Computed values

amorphous form of InGaZnO4, O atom (neighbours Zn at 1.88 Å (which has 4 O), Zn at 1.90 Å (4 O), In at 2.00 Å (5 O)), defect-free, quenched sample 7, 1 eV broadening, energy scale calibrated to ZnO's measured peak by r2SCAN with half a core hole (remark: not checked against measurements; a learned potential made the glass) → O K-edge XANES peak height (absolute cross section, peak 1 of 4) 1.15 Mb, σ_peak (O K-edge, 2nd of 4 peaks) 0.73 Mb, O K-edge XANES peak cross-section (peak 3 of 4) 0.52 Mb, O K-edge NEXAFS peak height (absolute cross section, 4th of 4 peaks) 0.51 Mb
amorphous In-Zn oxide (In:Zn = 1:3), O atom (neighbours Zn at 1.94 Å (which has 4 O), Zn at 1.96 Å (4 O), Zn at 1.99 Å (5 O), Zn at 2.32 Å (5 O)), defect-free, quenched sample 4, 1 eV broadening, energy scale calibrated to ZnO's measured peak by r2SCAN with a full core hole (remark: not checked against measurements; a learned potential made the glass) → O K-edge XANES peak height (absolute cross section, peak 1 of 3) 1.10 Mb, σ_peak (O K-edge, 2nd of 3 peaks) 0.64 Mb, O K-edge XANES peak cross-section (peak 3 of 3) 0.64 Mb
amorphous form of Ga2O3, O atom (neighbours Ga at 1.76 Å (which has 4 O), Ga at 1.80 Å (4 O)), defect-free, quenched sample 3, 1 eV broadening, energy scale calibrated to ZnO's measured peak by r2SCAN with a full core hole (remark: not checked against measurements; a learned potential made the glass) → O K-edge XANES peak height (absolute cross section, peak 1 of 4) 0.96 Mb, σ_peak (O K-edge, 2nd of 4 peaks) 0.81 Mb, O K-edge XANES peak cross-section (peak 3 of 4) 0.42 Mb, O K-edge NEXAFS peak height (absolute cross section, 4th of 4 peaks) 0.42 Mb
amorphous indium gallium zinc oxide with an atomic ratio of In:Ga:Zn = 3:1:1, O atom (of a hydroxyl; neighbours Zn at 2.12 Å (which has 4 O), In at 2.22 Å (6 O), In at 2.23 Å (5 O); H at 0.975 Å; 0.97 Å from the defect) at interstitial H (charge +1; as a hydroxyl; nearest metals In at 2.5 Å, Zn at 2.6 Å, In at 2.8 Å, In at 2.8 Å and Zn at 2.8 Å), 1 eV broadening, energy scale calibrated to ZnO's measured peak by r2SCAN with half a core hole (remark: not checked against measurements; a learned potential made the glass; includes a lasting rearrangement of the glass) → O K-edge XANES peak height (absolute cross section, peak 1 of 3) 1.04 Mb, σ_peak (O K-edge, 2nd of 3 peaks) 0.87 Mb, O K-edge XANES peak cross-section (peak 3 of 3) 1.15 Mb
amorphous indium gallium zinc oxide with an atomic ratio of In:Ga:Zn = 5:1:3, O atom (neighbours In at 2.13 Å (which has 6 O), In at 2.25 Å (5 O), In at 2.28 Å (6 O), In at 2.30 Å (6 O)), defect-free, quenched sample 2, 1 eV broadening, energy scale calibrated to ZnO's measured peak by r2SCAN with half a core hole (remark: not checked against measurements; a learned potential made the glass) → O K-edge XANES peak height (absolute cross section, peak 1 of 3) 1.17 Mb, σ_peak (O K-edge, 2nd of 3 peaks) 1.02 Mb, O K-edge XANES peak cross-section (peak 3 of 3) 0.52 Mb
amorphous In-Ga-Zn oxide (In:Ga:Zn = 3:1:2), O atom (neighbours Zn at 1.89 Å (which has 4 O), Zn at 1.92 Å (4 O), In at 2.04 Å (5 O)), defect-free, quenched sample 1, 1 eV broadening, energy scale calibrated to ZnO's measured peak by r2SCAN with half a core hole (remark: not checked against measurements; a learned potential made the glass) → O K-edge XANES peak height (absolute cross section, peak 1 of 3) 0.85 Mb, σ_peak (O K-edge, 2nd of 3 peaks) 0.87 Mb, O K-edge XANES peak cross-section (peak 3 of 3) 0.56 Mb
amorphous In-Ga-Zn oxide (In:Ga:Zn = 2:1:1), O atom (neighbours Ga at 1.94 Å (which has 5 O), Zn at 2.00 Å (5 O), In at 2.10 Å (5 O)), defect-free, quenched sample 1, 1 eV broadening, energy scale calibrated to ZnO's measured peak by LAK with a full core hole on r2SCAN geometries (remark: not checked against measurements; a learned potential made the glass) → O K-edge XANES peak height (absolute cross section, peak 1 of 3) 1.02 Mb, σ_peak (O K-edge, 2nd of 3 peaks) 0.71 Mb, O K-edge XANES peak cross-section (peak 3 of 3) 0.34 Mb
amorphous In-Ga-Zn oxide (In:Ga:Zn = 4:2:3), O atom (neighbours Zn at 1.97 Å (which has 5 O), In at 2.10 Å (6 O), Ga at 2.14 Å (5 O), In at 2.23 Å (6 O)), defect-free, quenched sample 2, 1 eV broadening, energy scale calibrated to ZnO's measured peak by r2SCAN with a full core hole (remark: not checked against measurements; a learned potential made the glass) → O K-edge XANES peak height (absolute cross section, peak 1 of 2) 1.01 Mb, σ_peak (O K-edge, 2nd of 2 peaks) 0.76 Mb